{"formula": "CoMnN2", "sg": "No. 115", "case": "2/2 SL", "xc": "DFT (PBEsol)", "average DOS within approximately ±0.4 eV of the Fermi level [states/eV per atom]": 0.753}
{"formula": "RuMnAs4", "sg": "No. 10", "xc": "MS-PBEl", "average DOS within approximately ±0.4 eV of the Fermi level [states/eV per atom]": 0.300, "spin polarization near EF [%]": -45.75, "max. atomic spin moment ms [Bohr magnetons]": 2.485}
{"formula": "L12 Pt3Ti", "xc": "HSEsol", "remark": "doubtful: the average over energy may be far from the value at the Fermi level itself, and can even change the other way", "average DOS within approximately ±0.4 eV of the Fermi level [states/eV per atom]": 0.317}
{"formula": "Ti3Hf3Te4Se2", "sg": "No. 155", "case": "1/1 SL", "xc": "optB88-vdW", "average DOS within approximately ±0.4 eV of the Fermi level [states/eV per atom]": 0.346}
{"formula": "MoZrSe4", "sg": "No. 8", "xc": "v2-sregTM", "average DOS within approximately ±0.4 eV of the Fermi level [states/eV per atom]": 0.581}
{"formula": "Al2Pt2Rh", "sg": "No. 65", "xc": "revTPSS", "average DOS within approximately ±0.4 eV of the Fermi level [states/eV per atom]": 0.265}
{"formula": "TiNbCoNiCu2", "sg": "P3m1", "case": "1 + 1 superlattice", "xc": "DFT (r2SCAN)", "average DOS within approximately ±0.4 eV of the Fermi level [states/eV per atom]": 0.792}
{"formula": "RuFeLa2Ge2", "sg": "No. 11", "case": "2/2 SL", "xc": "DFT (PBEsol)", "average DOS within approximately ±0.4 eV of the Fermi level [states/eV per atom]": 0.817, "G_VRH [GPa]": 36.67, "aggregate Young's modulus Y (VRH) [GPa]": 94.92, "VRH Poisson's ratio": 0.294, "longitudinal sound velocity vl (polycrystalline) [km s⁻¹]": 4.021, "transverse wave speed cT in a polycrystalline solid [km s⁻¹]": 2.170}